Calculated properties

[LC-ωPBE-D3(BJ)/SMD//B3LYP-D4] H3PO4 attack on a SiF3-OSi(OSiH3)3 cluster representing SiO2 with Si–O bond rupture in aqueous medium, 3 further explicit waters, etchant at 1 mol/L, associative path (remark: this method missed its lab check; the change with temperature is unreliable): log10 of the Eyring rate per bond in s⁻¹ (80 °C, 1 mol/L of etchant) = 4.0, log10 of the Eyring rate per bond in s⁻¹ (160 °C, 1 mol/L of etchant) = 3.6
[DLPNO-CCSD(T)/CBS//B3LYP-D4 plus ωB97M-V/SMD solvation] neutral aqueous hydrolysis of Si(OSiH3)(OH)2–OSiH3 (a cluster mimicking SiO2) at the Si–O bond, 3 further explicit waters, in pure water, associative path (remark: this method missed its lab check; the change with temperature is unreliable): log10 of the Eyring rate per bond in s⁻¹ (80 °C, in pure water) = -3.5, log10 of the Eyring rate per bond in s⁻¹ (160 °C, in pure water) = -2.4
[r2SCAN-D4/SMD//B3LYP-D4] aqueous cleavage of the Si-O bond of Si(OH)3-OB(OH)3⁻ (a cluster model of borosilicate glass) by HF with H3O⁺, 3 further explicit waters, etchant at 1 mol/L, its parts already together, associative path (remark: this method missed its lab check; the change with temperature is unreliable): log10 of the Eyring rate per bond in s⁻¹ (80 °C, 1 mol/L of preassociated etchant) = 5.5
[PBE0-D3(BJ)/SMD//B3LYP-D4] hydrolytic cleavage of the Si-Si bond of Si(OH)3-SiH3 in liquid water (cluster model for Si), 4 further explicit waters, in pure water, associative path (remark: this method missed its lab check; the change with temperature is unreliable): log10 of the Eyring rate per bond in s⁻¹ (80 °C, in pure water) = -1.8, log10 of the Eyring rate per bond in s⁻¹ (160 °C, in pure water) = -0.8